DFT results

According to DFT-r2SCAN, U5Mo10B24 [Pmmn, no. 59] has a net magnetization of 0.0 μB/atom.
At the DFT-r2SCAN level, LaMn4Si2 [Cmmm, no. 65] shows a net magnetization of 0.0 μB/atom.